DFT results

Sn2SiS4 (C2/c)
functional: r2SCAN+rVV10
density: 3.59 g/cm³
energy above competing phases: 52 meV/atom
cohesive energy: 4.01 eV/atom
lab value: Sn2SiS4 (monoclinic, P21/c): density 3.869 g/cm³ (X-ray density)

ReBi2LuO8 (Cm)
functional: DFT-r2SCAN
density: 6.48 g/cm³
cohesive energy: 5.20 eV/atom

ScCaGe (P4/nmm)
functional: r2SCAN+rVV10
density: 3.54 g/cm³
energy above competing phases: 45 meV/atom
cohesive energy: 4.25 eV/atom
states at Fermi level: 0.14 per eV per atom

SrLaSi3 (Cmcm)
functional: DFT-r2SCAN
density: 4.31 g/cm³
energy above competing phases: 75 meV/atom
cohesive energy: 4.51 eV/atom
states at Fermi level: 0.63 per eV per atom

SnIr2Nb2Sb (P-4m2)
functional: DFT-r2SCAN
density: 11.24 g/cm³
energy above competing phases: 75 meV/atom
cohesive energy: 6.04 eV/atom
states at Fermi level: 0.57 per eV per atom

Ga2NaGe2 (P-3m1)
functional: DFT-PBE
density: 4.43 g/cm³
energy above competing phases: 58 meV/atom
cohesive energy: 2.81 eV/atom
states at Fermi level: 0.28 per eV per atom

perovskite MgKH3
functional: DFT-r2SCAN
density: 1.73 g/cm³
energy above competing phases: -17 meV/atom
cohesive energy: 2.27 eV/atom

TaO5P (P-4m2)
functional: DFT-r2SCAN
density: 5.91 g/cm³
cohesive energy: 6.43 eV/atom

K2SbTe3 (P4/nmm)
functional: r2SCAN+rVV10
density: 4.35 g/cm³
energy above competing phases: 193 meV/atom
cohesive energy: 2.59 eV/atom
states at Fermi level: 0.39 per eV per atom

Li2HgO2 (I4/mmm)
functional: r2SCAN+D4
density: 7.18 g/cm³

Pb2CaPo3 (P-3m1)
functional: r2SCAN+rVV10
density: 8.34 g/cm³
energy above competing phases: 24 meV/atom
cohesive energy: 3.37 eV/atom

Zr3NbC2N2 (R-3m)
functional: DFT-r2SCAN
density: 7.18 g/cm³
energy above competing phases: 6 meV/atom
cohesive energy: 7.45 eV/atom
states at Fermi level: 0.30 per eV per atom

GaCuCl4 (P-42c)
functional: optB86b-vdW
density: 3.18 g/cm³
energy above competing phases: -28 meV/atom

Sb4AsF15 (Ama2)
functional: DFT-r2SCAN
density: 4.24 g/cm³
energy above competing phases: 8 meV/atom
cohesive energy: 3.74 eV/atom

CdNaSb (F-43m)
functional: DFT-r2SCAN
density: 5.30 g/cm³
energy above competing phases: 65 meV/atom
cohesive energy: 1.95 eV/atom
states at Fermi level: 0.00 per eV per atom

Zn5Li4Si3 (P3m1)
functional: r2SCAN+rVV10
density: 4.10 g/cm³
cohesive energy: 2.60 eV/atom
states at Fermi level: 0.112 per eV per atom

Pb3O5C (Pnma)
functional: r2SCAN+rVV10
density: 8.30 g/cm³
energy above competing phases: 9 meV/atom
cohesive energy: 4.89 eV/atom

NaHgBi (F-43m)
functional: DFT-r2SCAN
density: 8.25 g/cm³
cohesive energy: 1.56 eV/atom
states at Fermi level: 0.127 per eV per atom

Cu2PdLi2 (R-3m)
functional: DFT-PBEsol
density: 6.47 g/cm³
states at Fermi level: 0.33 per eV per atom

SnF2 (Pbcn)
functional: DFT-r2SCAN
density: 4.96 g/cm³
cohesive energy: 4.08 eV/atom
lab value: SnF2 (C2/c): density 4.85 g/cm³ (293 K), cohesive energy 3.81 eV per atom (heats of formation)

ZnAgKS2 (I-4m2)
functional: DFT-r2SCAN
density: 4.14 g/cm³
energy above competing phases: 109 meV/atom
cohesive energy: 3.00 eV/atom

Ga2Ba3Se6 (C2/c)
functional: r2SCAN+rVV10
density: 5.16 g/cm³
energy above competing phases: 10 meV/atom
cohesive energy: 4.31 eV/atom

ordered RbBr0.5Cl2.5 (R-3m)
functional: r2SCAN+rVV10
density: 3.12 g/cm³
energy above competing phases: 10 meV/atom
cohesive energy: 2.49 eV/atom

IrBaB (P4/nmm)
functional: r2SCAN+rVV10
density: 7.54 g/cm³
cohesive energy: 5.85 eV/atom